Computed values

The (001) surface of γ-LiFeO2 (I41/amd) (8.1 Å film) was studied in MACE-MPA-0 (machine-learned potential), where its surface formation energy equals 0.78 J m⁻².

A (110)-oriented surface of Ir4Mo5Ni (P4/mmm, No. 123) (7.7 Å thin film) was studied in HSE06 hybrid DFT (remark: doubtful: it includes the strain energy of another functional's geometry), where its surface formation energy equals 3.33 J m⁻².

Within SevenNet-l3i5 (machine-learned potential), the (010) surface of Sr3In2As4 (C2/m) (8.7 Å film) is found to have a surface formation energy of 0.61 J m⁻².

A (11-20)-oriented surface of AgBa2Si (R3m, No. 160) (4.6 Å thin film) was studied in HSEsol (remark: doubtful: it includes the strain energy of another functional's geometry), where its surface formation energy equals 0.56 J m⁻².

A (10-10)-oriented surface of AlNiSc (P-62m, No. 189) (5.9 Å thin film) was studied in HSE06 hybrid DFT (remark: doubtful: it includes the strain energy of another functional's geometry), where its surface formation energy equals 1.84 J m⁻².

A (11-20)-oriented surface of HInK (R-3m, No. 166) (5.1 Å thin film) was studied in PET-MAD-S 1.6 (machine-learned potential), where its surface formation energy equals 0.38 J m⁻².

The (001) surface of Y6Rh5Ga (Immm) (21.7 Å film) was studied in N12 (remark: doubtful: it includes the strain energy of another functional's geometry), where its surface formation energy equals 1.36 J m⁻².

Within BEEF-vdW, a (110)-oriented surface of AgAl5Ni4 (P4/mmm, No. 123) (6.1 Å thin film) (remark: doubtful: it includes the strain energy of another functional's geometry) is found to have a surface formation energy of 1.47 J m⁻².

Within TM, a (110)-oriented surface of Ag2GeS4Sr (Pmn21, No. 31) (10.6 Å thin film) (remark: doubtful: it includes the strain energy of another functional's geometry) is found to have a surface formation energy of 0.25 J m⁻².

The (010) surface of Pd2Cu2Sn (C2/m) (8.0 Å film) was studied in r2SCAN meta-GGA, where its surface formation energy equals 1.33 J m⁻².

Within GGA-PBEsol, the (010) surface of MgPb3S3Se (Cm) (4.1 Å film) is found to have a surface formation energy of 0.27 J m⁻².

Within r2SCAN+rVV10, a (100)-oriented surface of Au2CoZn5 (I4/mmm, No. 139) (7.9 Å thin film) (remark: doubtful: it includes the strain energy of another functional's geometry) is found to have a surface formation energy of 1.47 J m⁻².

The (010) surface of FrCuAs (C2/m) (4.1 Å film) was studied in r2SCAN+D3(BJ)-ATM+SOC (remark: doubtful: it includes the strain energy of another functional's geometry), where its surface formation energy equals 0.67 J m⁻².

A (110)-oriented surface of Ir4Zn5 (I4/mmm, No. 139) (22.5 Å thin film) was studied in HSE06 hybrid DFT (remark: doubtful: it includes the strain energy of another functional's geometry), where its surface formation energy equals 2.41 J m⁻².

Within r2SCAN meta-GGA, a (100)-oriented surface of S5SeZn6 (C2, No. 5) (11.5 Å thin film) is found to have a surface formation energy of 0.55 J m⁻².

Within DFT-LDA, a (100)-oriented surface of PtRhW (I4mm, No. 107) (4.1 Å thin film) (remark: doubtful: it includes the strain energy of another functional's geometry) is found to have a surface formation energy of 3.39 J m⁻².

A (001)-oriented surface of MoPtTi3 (Cmcm, No. 63) (8.8 Å thin film) was studied in SevenNet-0 (machine-learned potential), where its surface formation energy equals 1.78 J m⁻².

The (11-20) surface of YCuSi (P63/mmc) (8.2 Å film) was studied in MACE-MPA-0 (machine-learned potential), where its surface formation energy equals 1.49 J m⁻².

A (001)-oriented surface of BNi2Pd (Cmcm, No. 63) (13.3 Å thin film) was studied in GGA-PBEsol, where its surface formation energy equals 2.36 J m⁻².

The (110) surface of TiSnS4 (Imma) (5.0 Å film) was studied in WC (remark: doubtful: it includes the strain energy of another functional's geometry), where its surface formation energy equals 0.35 J m⁻².

A (111)-oriented surface of cubic titanium trialuminide (9.1 Å thin film) was studied in GGA-PBEsol, where its surface formation energy equals 1.16 J m⁻².

Within HSE06 hybrid DFT, the (11-20) surface of Ti2Ni3Si4 (P-3m1) (3.8 Å film) (remark: doubtful: it includes the strain energy of another functional's geometry) is found to have a surface formation energy of 1.77 J m⁻².

Within GGA-PBEsol, a (100)-oriented surface of Mo4Nb2W (Fmm2, No. 42) (4.7 Å thin film) is found to have a surface formation energy of 3.39 J m⁻².

Within HISS, a (11-20)-oriented surface of Cd2HgSSe2 (P3m1, No. 156) (8.5 Å thin film) (remark: doubtful: it includes the strain energy of another functional's geometry) is found to have a surface formation energy of 0.31 J m⁻².

Within r2SCAN+D4, a (11-20)-oriented surface of LaLuO2 (R-3m, No. 166) (10.1 Å thin film) is found to have a surface formation energy of 1.62 J m⁻².

A (0001)-oriented surface of AlLa2Pd6 (R-3m, No. 166) (17.4 Å thin film) was studied in vdW-DF-C09 (remark: doubtful: it includes the strain energy of another functional's geometry), where its surface formation energy equals 1.32 J m⁻².

Within MACE-MPA-0 (machine-learned potential), the (0001) surface of Co3Ni2 (R-3m) (10.0 Å film) is found to have a surface formation energy of 1.90 J m⁻².

A (101)-oriented surface of B2Fe3 (P4/mbm, No. 127) (3.8 Å thin film) was studied in r2SCAN meta-GGA (remark: doubtful), where its surface formation energy equals 2.95 J m⁻².

The (010) surface of LiNd2O3H (Immm) (3.6 Å film) was studied in PET-OMat-S (machine-learned potential), where its surface formation energy equals 0.79 J m⁻².

Within mBEEF, the (001) surface of Ti2Ga (Cmcm) (6.8 Å film) (remark: doubtful: it includes the strain energy of another functional's geometry) is found to have a surface formation energy of 1.88 J m⁻².

Within HSE06 hybrid DFT, a (10-11)-oriented surface of In4MgNi2 (R-3m, No. 166) (3.7 Å thin film) (remark: doubtful: it includes the strain energy of another functional's geometry) is found to have a surface formation energy of 0.82 J m⁻².

A (10-10)-oriented surface of Al3PtSi2Y3 (P-62m, No. 189) (11.8 Å thin film) was studied in GGA-PBEsol, where its surface formation energy equals 1.34 J m⁻².